DFT results

Within PBE+D3(BJ), a neutral vacancy on the nitrogen sublattice (site 1 of 2) in beta-Si$_3$N$_4$ (28-atom cell, Si-rich growth conditions) (remark: doubtful: it includes the strain energy of another functional's geometry) is found to have an energy of formation of 3.4 eV.

Within SevenNet-l3i5 (machine-learned potential), a (100) slab of CaFe$_2$PAs (I4mm) (thickness t = 3.9 Å) is found to have a surface energy of 1.4 J m⁻².

NaTaO3 (R3c) was studied in SevenNet-l3i5+D3(BJ) (machine-learned potential) (remark: doubtful: the cell is unstable against strain in DFT), where its c$_{44}$ equals 22.53 GPa, its Poisson's ratio ν$_H$ in the Hill approximation equals 0.344, its aggregate compressional wave velocity V$_P$ equals 5.388 km s⁻¹, its v$_t$ (polycrystal) equals 2.630 km s⁻¹ and its Debye temperature from elastic constants equals 384.6 K.

A (0001) slab of hexagonal Na$_3$Bi (P6$_3$/mmc) (thickness t = 14.0 Å) was studied in r²SCAN, where its mean nearest-neighbour (NN) spacing equals 3.240 angstrom, its vertical distance between the film's topmost and bottommost nuclei equals 11.19 angstrom and its min. internuclear distance equals 3.114 angstrom.

Mg$_2$CdZnO$_4$ (R3m) was studied in PBE, where its Debye temperature from elastic constants equals 534.1 K.

HfZrNbN$_3$ (Fmm2) was studied in PBEsol, where its lattice constant a equals 4.474 angstrom, its unit-cell parameter b equals 4.475 angstrom, its cell length c equals 13.45 angstrom, its ρ$_{calc}$ equals 9.980 g/cm^3, its mean nearest-neighbour (NN) spacing equals 2.208 angstrom and its mean separation ⟨d⟩ between hafnium and its 6 closest neighbors equals 2.227 angstrom.

TaNbCN (R3m) was studied in PBEsol, where its lattice constant a equals 3.123 angstrom and its cell length c equals 15.36 angstrom.

Within PBE, a neutral aluminum-on-indium antisite defect (site 3 of 4) in In$_4$GaAlAs$_6$ (P1) (24-atom supercell, elemental reference states) (remark: doubtful: it includes the strain energy of another functional's geometry) is found to have an energy of formation of -0.8 eV.

Within PBE, NaLiSe (F-43m) is found to have a lattice constant a of 6.491 angstrom, a ρ$_{calc}$ of 2.644 g/cm^3, a mean nearest-neighbour (NN) spacing of 2.811 angstrom and a mean separation ⟨d⟩ between sodium and its 4 closest neighbors of 2.811 angstrom.

Within PBE+rVV10L, InGa$_2$Al$_2$As$_5$ (R3m) is found to have a theoretical widest band gap in the vicinity of the Fermi level of 0.363 eV and a theoretical HOMO-LUMO energy gap ΔE$_{HL}$ of 0.363 eV.

Within SevenNet-l3i5 (machine-learned potential), In$_2$Ga$_2$SbP$_3$ (R3m) is found to have a ΔH$_f$ of -0.2 eV/atom.

Within PBE, a (100) slab of CoNiSi$_2$ (Pmn2$_1$) (thickness t = 9.5 Å) is found to have an electronic density of states near the Fermi level (within about 0.2 eV) of 0.445 states/eV per atom.

Within PET-OMat-S (machine-learned potential), Ge9Si (R3m) is found to have a compression modulus of 58 GPa.

Within r²SCAN, a (10-10) slab of Mo$_3$CP$_2$ (R32) (thickness t = 9.4 Å) is found to have an electronic density of states near the Fermi level (within about 0.2 eV) of 0.493 states/eV per atom.

Within PBEsol, a (11-20) slab of MgZnSe$_2$ (approximately 8 Å thick, with O on the outermost Se sites) is found to have an electron affinity of 3.5 eV.

A 2D form of BN (P-6m2) (3-layer-thick film) was studied in PBEsol, where its VBM depth below vacuum equals 5.8 eV.

Within SevenNet-0 (machine-learned potential), CuMg$_2$GaS$_4$ (I-42m) is found to have a c$_{44}$ of 32.34 GPa and a highest Γ-point phonon frequency of the simulation cell of 329.6 1/cm.

Within r²SCAN+D3(BJ), a neutral gallium-on-phosphorus antisite defect in InGaP$_2$ (R-3m) (28 atoms per supercell) is found to have an electronic density of states near the Fermi level (within about 0.4 eV) of 0.273 states/eV per atom.

SnGe (P6$_3$mc) was studied in PBEsol, where its lattice constant a equals 4.311 angstrom, its cell length c equals 7.086 angstrom, its ρ$_{calc}$ equals 5.573 g/cm^3, its mean nearest-neighbour (NN) spacing equals 2.642 angstrom and its smallest separation between two non-hydrogen atoms equals 2.642 angstrom.

Within SCAN, a neutral indium-on-aluminum antisite defect in LuInScAlO$_6$ (R3) (40 atoms per supercell) is found to have a theoretical widest band gap in the vicinity of the Fermi level of 3.970 eV and a theoretical HOMO-LUMO energy gap ΔE$_{HL}$ of 3.970 eV.

Within rigid-ion Morse (force field), ZnSnO3 (C2/m) is found to have a compression modulus of 143 GPa.

TaW$_5$ (P2/m) was studied in LDA, where its electronic density of states near the Fermi level (within about 0.2 eV) equals 0.378 states/eV per atom.

C15 ScAl2 (Fd-3m) was studied in PBE (remark: doubtful), where its electronic density of states near the Fermi level (within about 0.4 eV) equals 0.542 states/eV per atom.

A (110) slab of HfVO$_4$ (thickness ≈ 7 Å, indexed as {100} in the underlying tetragonal cell, Se substituted for the outermost O) was studied in r²SCAN, where its theoretical energy gap equals 0.0 eV.

Within PBE, hexagonal diamond Sn (P6$_3$/mmc) is found to have a lattice constant a of 4.692 angstrom, a cell length c of 7.709 angstrom, a ρ$_{calc}$ of 5.365 g/cm^3, a mean nearest-neighbour (NN) spacing of 2.875 angstrom and a smallest separation between two non-hydrogen atoms of 2.875 angstrom. When Sn (β (white), I41/amd) is measured, the density is 7290 kg/m³ (293 K).

Within MACE-MPA-0 (machine-learned potential), a neutral germanium-on-tin antisite defect in SnGeO$_4$ (Cmmm) (24-atom supercell, elemental reference states) is found to have an energy of formation of 0.2 eV.

Within PBEsol, oxygen at the carbon position (next to 6 Mo) in WMo$_3$C$_4$ (P-6m2) (1 out of 12) is found to have a substitution energy E$_{sub}$ of -2.3 eV.

Within PBE, a (110) slab of FeCoNi$_2$ (Pmmm) (thickness t = 4.0 Å) is found to have a magnetization M of 1.4 μB/atom.

Vanadium at the zirconium position in ZrNbCN (P4/mmm) (V doping level: 25%) was studied in PBE (remark: doubtful), where its net magnetic moment of the simulation cell (spin only) equals 0.414 μ_B and its maximum atom-resolved spin moment equals 0.309 μ_B.

Zn substituting for In in a sheet of InGaSe2 (1 in 8) was studied in PBEsol, where its substitution energy E$_{sub}$ equals 0.7 eV.

A (100) slab of Ge$_3$Si (C2/m) (d$_{slab}$ = 13.0 Å, hydrogen termination) was studied in r²SCAN, where its electron affinity equals 3.6 eV.

Arsenic at the silicon position in Ti$_2$SiGe (Pmmm) (1 out of 8) was studied in PBE, where its electronic density of states near the Fermi level (within about 0.4 eV) equals 0.653 states/eV per atom.